First-principles data

When the (100) surface of Zr2N [P42/mnm] (5.4 Å film) is calculated with r2SCAN meta-GGA, the DOS within ~0.2 eV of E$_F$ is 1.137 states/eV per atom.
When the monoclinic ZrTiGe$_2$Si$_2$ (100) surface [C2, no. 5] (6.6 Å slab) is calculated with DFT (PBE), the DOS within ~0.2 eV of E$_F$ is 0.579 states/eV per atom.
We ran r2SCAN meta-GGA on the (110) surface of TaCo2Al [P4/mmm] (9.8 Å film) and found that its DOS within ~0.2 eV of E$_F$ is 0.866 states/eV per atom.
When GeSi3C3Sn [R3m] is calculated with r2SCAN meta-GGA, the DOS within ~0.2 eV of E$_F$ is 0.115 states/eV per atom.
We ran SCAN on the (110) surface of Ti2RuAl [P4/mmm] (8.8 Å film) and found that its DOS within ~0.2 eV of E$_F$ is 0.752 states/eV per atom.
When orthorhombic NiCu$_2$ [Immm, no. 71] is calculated with DFT (PBEsol) (remark: doubtful), the DOS within ~0.2 eV of E$_F$ is 0.554 states/eV per atom.
We ran PW91 on a (001) film of TiSi2 (about 9 Å thick, with Zr for the outermost Ti) and found that its DOS within ~0.2 eV of E$_F$ is 0.620 states/eV per atom.
We ran DFT (PBEsol) on the tetragonal ScCu$_2$PS$_2$ (100) surface [I4/mmm, no. 139] (3.7 Å slab) and found that its DOS within ~0.2 eV of E$_F$ is 1.393 states/eV per atom.
When hexagonal Ti$_2$Ga [P6$_3$/mmc, no. 194] is calculated with vdW-DF-C09, the DOS within ~0.2 eV of E$_F$ is 1.178 states/eV per atom.
When NbOSe [P63mc] is calculated with DFT-LDA, the DOS within ~0.2 eV of E$_F$ is 1.194 states/eV per atom.
We ran DFT (PBEsol) on monoclinic Ru$_3$Ga$_4$ [C2/m, no. 12] and found that its DOS within ~0.2 eV of E$_F$ is 0.748 states/eV per atom.
When the orthorhombic FeCoPd$_2$ (110) surface [Pmmm, no. 47] (8.8 Å slab) is calculated with r2SCAN meta-GGA, the DOS within ~0.2 eV of E$_F$ is 0.700 states/eV per atom, the electron spin polarization in an energy window around E$_F$ is -56.32 % and the largest on-site spin moment is 3.334 Bohr magnetons.